DFT results

compound; symmetry; case; functional; remark; result
a-GaZnO (Ga:Zn = 5:1); -; "O atom (bonded to 3 Ga; 3.00 Å from the defect) at an O vacancy (charge +2; the missing O was bonded to 3 Ga; nearest metals Ga at 1.5 Å, Ga at 2.0 Å, Ga at 2.8 Å, Ga at 3.0 Å and Ga at 3.4 Å)"; r2SCAN; "not checked against measurements; a learned potential made the glass; without the cell's charged background, about 0.2 eV higher per unit of positive charge; with the core hole its sign may differ"; "initial-state O 1s core-level shift (CLS) from the mean O binding energy in the defect-free film -0.33 eV; O 1s BE shift (initial state only, same atom, defective minus pristine) -0.28 eV"
SiO2 film on the GaN(1-100) substrate; -; "Si atom (bonded to 4 O at 1.59 to 1.85 Å; 2.7 Å from the defect's centre; 5.6 Å into the amorphous SiO2 from the interface) at an O vacancy (charge +2; 5.5 Å into the amorphous SiO2 from the interface) in a stack"; HSE06 ΔSCF; "atoms' shifts narrowly missed their lab check; one small model of the interface; the frozen core made Si's shifts 12% too large in test molecules"; EB − ⟨EB⟩ for Si 2p (average taken inside the amorphous SiO2 without the defect) 2.66 eV
interstitial O in amorphous In-Ga-Zn-O with an In:Ga:Zn atomic ratio of 3:1:1; -; site where the defect resides as a peroxide in charge state 0, first O coordinated by In (2.23, 2.26 Å), second O by In (2.08 Å) and Ga (2.14 Å), Fermi level at the conduction band minimum, relative to ½O2; DD-PBE0; "a learned potential made the glass; not checked against measurements, and a related check on crystals missed; a single hole may be bound too weakly; one site in one model; includes a lasting rearrangement of the glass"; defect formation energy E^f[X^q] for q = -1 0.34 eV
(0001) LaF3; -; ligand transfer F* + HI → I* + HF, which hands I to a top La atom (originally bonded to 9 F), 1.33 nm² slab cell; r2SCAN+rVV10; "other bonds change too; the saddle may be that of another motion"; "I-La separation at the saddle point (bond formed in the reaction) 3.43 Å; H-F separation at the saddle point (bond formed in the reaction) 1.05 Å; hydrogen-iodine distance in the transition-state geometry, for the bond that breaks 1.99 Å; lower bound on the imaginary frequency of the first-order saddle point 18 cm^-1"
hydroxyl-terminated α-Al2O3(0001) (15.3 μ-OH/nm²); -; band of the antisymmetric deformation of CH3 bonded to Si (6 modes per cell) at the reacting site before the step O-SiMe3* + TiCl4 → O-TiCl3* + SiMe3Cl (earlier: SiMe3(NMe2) binds at O-H and loses NMe2 as HNMe2), 1.4 nm² per periodic cell; r2SCAN+rVV10; such values missed their lab check in r2SCAN+rVV10; "intensity-weighted average harmonic wavenumber 1484 cm^-1; harmonic frequency with H replaced by D 1071 cm^-1"
cubic CoAl; Pm-3m; random distribution of interstitial oxygen, c = 2.8/100 per lattice site, FM starting guess, static ions, averaged over current directions, 1/ρ = 1/ρ_↑ + 1/ρ_↓; LDA + Kubo-Greenwood on PBEsol geometries; "not checked against measurements; spin mixing could raise it; the interstitials may not be on their most stable site; another site could change it twofold or more"; "residual resistivity ρ0 95.1 μΩ cm; concentration-normalised residual resistivity of the defects 34 μΩ cm per % of sites"
bare Si0.5Ge0.5(100), with buckled dimers (p(2×2)); -; N atom (bonded to H and 2 C, and to Si of the surface) of intact adsorbed HNMe2, coverage 0.82 per nm²; HSE06 ΔSCF on r2SCAN+rVV10 geometries; "not checked against measurements; one random arrangement of the alloy"; N 1s core-level shift relative to N bonded to H and 2 C in gas-phase HNMe2 1.31 eV
intermediate formed during Hf–O scission of the HfO2 model cluster HfF3-OHf(OH)3 by aqueous HCl; -; "3 further explicit waters, etchant at 1 mol/L, its parts already together, a path on which the metal first binds the new group; at this point: with the bond whole and a new group other than water on the metal"; ωB97M-V/SMD//B3LYP-D4; -; "Wiberg bond index (WBI) for the Hf-O bond to the departing group 0.52; IAO charge on the central Hf atom 1.75 e; net atomic charge of the leaving O from IAO population analysis -0.80 e; Wiberg bond index (WBI) for the new Hf-Cl bond 0.74"
cubic ordered Ga0.25Al0.75P; P-43m; Zn_Ga center, alloy with ordered site occupancies; DD-RSH-CAM; -; "minimum Zn–P interatomic distance in charge state 0 2.36 Å; magnitude of the Zn displacement from its lattice site for defect charge 0 0.14 Å; minimum Zn–P interatomic distance in charge state -1 2.40 Å; magnitude of the Zn displacement from its lattice site for defect charge -1 0.00 Å"
4H-SiC; -; Sc_Si-F_i, 4H polytype, charge -2, Cs symmetry, local vibrational mode: the 4th highest of 4, mostly of atoms other than the defect's F, in a phonon gap; r2SCAN; its lab check passed, but had no case like this; vibrational frequency in the harmonic approximation 658 cm^-1
a-InGaO (In:Ga = 1:2); -; "Ga atom (with a share of the trapped electrons; neighbours O at 1.84, 1.92 and 1.93 Å; nearest metal In at 2.60 Å; 3.58 Å from the defect) at interstitial H (charge -1; as a hydroxyl; nearest metals Ga at 2.4 Å, Ga at 2.5 Å, Ga at 2.6 Å, Ga at 2.6 Å and In at 2.8 Å)"; r2SCAN ΔSCF; "not checked against measurements; a learned potential made the glass; metals trap two of the electrons, and in HSE06 such forms are almost never as stable as charge +1; includes a lasting rearrangement of the glass; without the cell's charged background, about 0.2 eV higher per unit of positive charge"; ΔEB(Ga 2p) with respect to the pristine-film Ga average -0.63 eV
amorphous InGaZnO4 with 6.9 OH per nm²; -; band of the scissor of CH2 bonded to C and Zn (one mode per cell) at the reacting site before the step O-H* + O-ZnEt* → (O)2Zn* + C2H6 (earlier: ZnEt2 binds at O-H and loses Et as C2H6), 1.2 nm² cell; PBEsol; "not checked against measurements; one small patch, and a learned potential made the glass"; IR intensity per cell from the dynamic dipole normal to the surface 0.8 km/mol
an extra Ga atom in amorphous Al3O3N; -; charge +1, Fermi level at mid-gap, mean over cells' lowest sites; DD-PBE0 on r2SCAN geometries; "not checked against measurements; a learned potential made the glass"; solution energy relative to an isolated Ga atom -1.53 eV
Ni single adatom on anatase TiO2 (101), no adsorbates; -; -; r2SCAN+rVV10; "this method missed its lab check on barriers; the adatom is metastable, as it's lower once it enters or rearranges the surface; it may sink or react before it hops; it lies within the top layers, so is no ordinary adatom"; "minimum activation energy for surface diffusion by hopping 1.255 eV; activation energy for adatom hopping in the second easiest direction 1.852 eV"
isolated Ti adatom on monolayer MoS2 under 3% biaxial tensile strain; -; -; HSE06//r2SCAN+rVV10; "the same calculation in r2SCAN+rVV10 missed its lab check on barriers; the program warned about an electronic state; may depend on the cell and k-mesh; functionals disagree on its spin"; minimum activation energy for surface diffusion by hopping 0.400 eV
a shorted capacitor of wurtzite Al0.67Sc0.33N (0001) on Al(111) and under Ru(0001); -; 8 cation planes thick, ordered alloy with zigzag chains of the rarer cation, fcc Al and hcp Ru strained to fit the film, abrupt single-domain model, polarized away from the top interface; PBEsol with a finer k-mesh on r2SCAN+rVV10 geometries; the same calculation in HSE06 missed its lab check; "n-type SBH (polarization away from the interface) 1.06 eV; φBn at the interface where P points from the film into the electrode 0.77 eV; hole Schottky barrier height with polarization pointing away from the interface 1.65 eV; p-type Schottky barrier with polarisation pointing towards the interface 1.95 eV"
InMe3 adsorbed on AlN(10-10), with one OH on each top Al and one H on each top N; -; adsorbed as the whole molecule, 1.08 per square nanometre; r2SCAN+rVV10; "not checked against measurements; the surface is metastable, as it has a lower form"; E_ads (negative for stable adsorption) -1.00 eV
aqueous-phase reaction Si(OH)3-Si(SiH3)(GeH3)2 + OH⁻ (Si–Si cleavage, SiGe cluster model); -; plus 3 explicit H2O, etchant conc. 1 M, proceeding associatively; LC-ωPBE-D3(BJ)/SMD//B3LYP-D4; "this method missed its lab check; the change with temperature is unreliable"; log10 of the pseudo-first-order Eyring rate constant per bond in s⁻¹ at 80 °C and 1 mol/L etchant 4.8
cubic MgO; Fm-3m; Ti_Mg center, charge state +1, 1 unpaired electron, free-carrier scattering neglected, defect concentration 1 × 10²⁰ cm⁻³; PBEsol (partly with r2SCAN force constants) + T-matrix and Boltzmann transport; "the same calculation in r2SCAN missed its lab check on dopants that give free carriers; the defect's scattering is probably a little low; leaves out scattering by the defect's spin or reorientation; sensitive to a small gap between the defect's levels"; "kL (T = 300 K, boundary scattering length 20 nm) 18.2 W/m·K; kL (T = 300 K, boundary scattering length 100 nm) 29.3 W/m·K; kL (T = 300 K, boundary scattering length 1000 nm) 39.4 W/m·K"
intermediate of the gas-phase ligand exchange Ta((CH3)3CN)(N(CH3)2)3 + SiH2I2 → Ta((CH3)3CN)(N(CH3)2)2I + SiH2IN(CH3)2; -; singlet state, old and new bonds both present; ωB97X-D3(BJ); -; "entropy relative to the separated reactants at 298 K and 1 bar -203.8 J/(mol K); Hirshfeld fragment charge (first reactant) 0.16 e"
Al(CH3CH(CH2)CH3)Cl2* on Al-terminated Ni2Al3(10-11); -; -; detailed balance with unit sticking on RPBE//rev-vdW-DF2; the same calculation in rev-vdW-DF2 missed its lab check on binding energies; "log10 k_des(200 °C) in s⁻¹ 3.0; log10 k_des(300 °C) in s⁻¹ 5.6; log10 k_des(400 °C) in s⁻¹ 7.4"
elementary step SiH3N(CH3)2* → SiH2N(CH3)2* + H* on the Si termination of NbSi2(10-12) at 5.2 nm⁻² I precoverage; -; slab cell with a surface area of 1.53 nm²; harmonic transition-state theory on r2SCAN+rVV10//rev-vdW-DF2; "the same calculation in rev-vdW-DF2 missed its lab check on clean surfaces' barriers; an adsorbed state may be short-lived; the surface itself rearranges; the layer rearranges into a higher form than its reference, and a lower one may exist; no saddle, as the path falls straight to the products; may be too fast, as any rise to the separated fragments isn't counted"; "log10 kf(200 °C) in s⁻¹ 11.8; log10 kf(300 °C) in s⁻¹ 12.0; log10 kf(400 °C) in s⁻¹ 12.2"
aqueous-phase Si–N bond breaking by H3PO4 in silicon nitride modeled by the SiF3-N(SiH3)2 cluster; -; plus 6 explicit H2O, etchant conc. 1 M, proceeding associatively; LC-ωPBE-D3(BJ)/SMD//B3LYP-D4; "this method missed its lab check; ωB97M-V's Si-N barriers are far below those from measured etch rates"; "largest free energy barrier at 25 °C measured from the reactants or any preceding minimum 32.4 kJ/mol; log10 of the pseudo-first-order Eyring rate constant per bond in s⁻¹ at 25 °C and 1 mol/L etchant 7.1"
vacancy on an O site with H incorporated, near the interface of Al2O3 on In0.5Ga0.5As(001) with As termination; -; 2.8 Å into the amorphous Al2O3 from interface 1, the upper (001) face of In0.5Ga0.5As terminated in arsenic, against Al2O3; r2SCAN; "one site in one model; shallow levels aren't counted"; charge state stable throughout the band gap of In0.5Ga0.5As 1 e